Within r2SCAN molecular dynamics, one impact of a neutral 6.8 eV Xe atom on clean Pt(111) (θi = 30° from the normal, impact parameters b1 = 0.92 Å and b2 = 1.86 Å (both top-layer Pt), Ts = 0 K, depth = 0 at the topmost host atom, negative above) (remark: one trajectory, not a mean) is found to have a slab KE at t = 1.3 fs of 0.00 eV, a slab KE at t = 24.1 fs of 0.00 eV, a slab KE at t = 44.5 fs of 0.00 eV, a slab KE at t = 65.2 fs of 0.00 eV, a slab KE at t = 86.9 fs of 0.07 eV and a slab KE at t = 113.9 fs of 1.20 eV.

One impact of a neutral 5 eV Ar atom on graphite cut parallel to the (0001) plane (θi = 60° from the normal, impact parameters b1 = 1.79 Å and b2 = 1.37 Å (both top-layer C), Ts = 0 K, depth = 0 at the topmost host atom, negative above) was studied in r2SCAN molecular dynamics (remark: the total energy wasn't well conserved; one trajectory, not a mean), where its slab KE at t = 1.3 fs equals 0.00 eV, its slab KE at t = 15.6 fs equals 0.01 eV, its slab KE at t = 28.6 fs equals 0.03 eV, its slab KE at t = 41.6 fs equals 0.08 eV, its slab KE at t = 57.2 fs equals 0.27 eV and its slab KE at t = 59.8 fs equals 0.32 eV.

One impact of a neutral 25 eV Ar atom on bare Cu(111) (incident along the normal, aimed at a point 0.1 Å from the middle of the widest gap between the top atoms, on a line that passes 1.36 Å from Cu at the top and 1.47 Å from Cu at the top, slab at 0 K, depths below the host's highest atom, negative above it) was studied in r2SCAN molecular dynamics (remark: one trajectory, not a mean), where its slab KE at t = 1.2 fs equals 0.00 eV, its slab KE at t = 7.1 fs equals 0.00 eV, its slab KE at t = 13 fs equals 0.00 eV, its slab KE at t = 19.1 fs equals 0.01 eV, its slab KE at t = 25.5 fs equals 0.28 eV and its slab KE at t = 30.1 fs equals 1.84 eV.

Within r2SCAN molecular dynamics, one impact of a neutral 25 eV H atom on rearranged form of amorphous SiO2 with F (incident along the normal, aimed at a point 0.1 Å from the highest Si atom, on a line that passes 0.89 Å from F 0.8 Å above the top and 0.10 Å from Si 0.4 Å below the top, slab at 0 K, depths below the host's highest atom, negative above it) (remark: one trajectory, not a mean; a learned potential made the glass) is found to have a slab KE at t = 5.6 fs of 0.88 eV, a slab KE at t = 6.4 fs of 1.85 eV, a slab KE at t = 7.4 fs of 1.95 eV, a slab KE at t = 8.4 fs of 1.77 eV, a slab KE at t = 9.3 fs of 1.55 eV and a slab KE at t = 10.3 fs of 1.32 eV.

One impact of a neutral 5 eV F atom on bare Mo(110) (incident along the normal, aimed at a point 0.1 Å from the highest Mo atom, on a line that passes 0.10 Å from Mo at the top and 1.47 Å from Mo 2.1 Å below the top, slab at 0 K, depths below the host's highest atom, negative above it) was studied in r2SCAN molecular dynamics (remark: the total energy wasn't well conserved; one trajectory, not a mean), where its slab KE at t = 1.1 fs equals 0.00 eV, its slab KE at t = 8.1 fs equals 0.02 eV, its slab KE at t = 14.6 fs equals 0.05 eV, its slab KE at t = 21.1 fs equals 0.92 eV, its slab KE at t = 26.3 fs equals 3.46 eV and its slab KE at t = 34.7 fs equals 2.86 eV.

Within r2SCAN molecular dynamics, one impact of a neutral 25 eV Ar atom on fluorinated (-111) facet of m-HfO2 carrying 18.3 F per nm² (incident along the normal, aimed at a point 0.1 Å from the highest Hf atom, on a line that passes 0.54 Å from F 1.8 Å above the top and 0.10 Å from Hf at the top, slab at 0 K, depths below the host's highest atom, negative above it) (remark: one trajectory, not a mean) is found to have a slab KE at t = 204.3 fs of 8.38 eV.

One impact of a neutral 25 eV He atom on clean W(100) (0° off-normal, 0 K slab, initial line of flight 1.87 Å from W in the top layer and 0.60 Å from W at z = 1.5 Å, depth z positive into the slab from the outermost host atom) was studied in r2SCAN molecular dynamics (remark: one trajectory, not a mean), where its slab KE at t = 0.4 fs equals 0.00 eV, its slab KE at t = 2.3 fs equals 0.00 eV, its slab KE at t = 4.1 fs equals 0.00 eV, its slab KE at t = 6.1 fs equals 0.00 eV, its slab KE at t = 8 fs equals 0.00 eV and its slab KE at t = 10.1 fs equals 0.01 eV.

Within r2SCAN molecular dynamics, one impact of a neutral 25 eV Ar atom on clean (100) surface of Si0.5Ge0.5 with a p(2×2) arrangement of buckled dimers (incident along the normal, aimed at a point 0.1 Å from the highest atom, which is Ge, on a line that passes 0.09 Å from Ge at the top and 1.84 Å from Ge 1.7 Å below the top, slab at 0 K, depths below the host's highest atom, negative above it) (remark: one trajectory, not a mean) is found to have a slab KE at t = 54.6 fs of 20.96 eV, a slab KE at t = 96.2 fs of 12.56 eV and a slab KE at t = 515.4 fs of 3.57 eV.

One impact of a neutral 25 eV Ar atom on Si(100)-(2×1):H with one H per dimer Si atom (incident along the normal, on a line that passes 0.35 Å from H 1.4 Å above the top and 0.28 Å from Si at the top, slab at 0 K, depths below the host's highest atom, negative above it) was studied in r2SCAN molecular dynamics (remark: one trajectory, not a mean), where its slab KE at t = 1.2 fs equals 0.00 eV, its slab KE at t = 7.1 fs equals 0.00 eV, its slab KE at t = 13.1 fs equals 0.09 eV, its slab KE at t = 19.6 fs equals 2.01 eV, its slab KE at t = 26 fs equals 3.03 eV and its slab KE at t = 33.2 fs equals 6.92 eV.

One impact of a neutral 25 eV Ar atom on clean Ru(0001) (arriving at 90° to the surface plane, directed at a point 0.1 Å from the center of the broadest gap among the uppermost atoms, line of approach 1.46 and 1.58 Å from two top ruthenium atoms, target at 0 K, depths beneath the host's outermost atom, negative toward the vacuum) was studied in r2SCAN molecular dynamics (remark: one trajectory, not a mean), where its slab KE at t = 35.8 fs equals 4.25 eV, its slab KE at t = 66.7 fs equals 8.22 eV, its slab KE at t = 86.5 fs equals 9.72 eV, its slab KE at t = 103.6 fs equals 6.57 eV, its slab KE at t = 120.1 fs equals 4.47 eV and its slab KE at t = 136.4 fs equals 5.63 eV.

Within r2SCAN molecular dynamics, one impact of a neutral 5 eV Cl atom on monolayer of MoS2 (incident along the normal, aimed at a point 0.1 Å from the highest Mo atom, on a line that passes 1.77 Å from S at the top and 1.80 Å from S at the top, slab at 0 K, depths below the host's highest atom, negative above it) (remark: one trajectory, not a mean) is found to have a slab KE at t = 97.5 fs of 1.49 eV, a slab KE at t = 116.5 fs of 1.71 eV, a slab KE at t = 136 fs of 1.80 eV, a slab KE at t = 156.6 fs of 2.20 eV and a slab KE at t = 200.5 fs of 1.85 eV.

Within r2SCAN molecular dynamics, one impact of a neutral 15 eV Ar atom on rearranged form of amorphous Si3N4 with NH2 and NH (incident along the normal, on a line that passes 1.12 Å from N 4.2 Å below the top and 0.41 Å from Si 5.2 Å below the top, slab at 0 K, depths below the host's highest atom, negative above it) (remark: the total energy wasn't well conserved; one trajectory, not a mean; a learned potential made the glass) is found to have a slab KE at t = 1.3 fs of 0.00 eV, a slab KE at t = 8.8 fs of 0.00 eV, a slab KE at t = 16.3 fs of 0.01 eV, a slab KE at t = 23.8 fs of 0.05 eV, a slab KE at t = 31.3 fs of 0.08 eV and a slab KE at t = 38.8 fs of 0.14 eV.